Computed values

crystal  lab value  method  calculated direct band gap [eV]  calculated band gap with SOC [eV]  crystallographic density Dx [g/cm3]  formation energy with respect to competing phases [meV per atom]
dolomite-type CaSn(BO3)2  density = 4.2 g/cm³ (nordenskiöldine)  r²SCANh  6.14  5.76  4.20  -16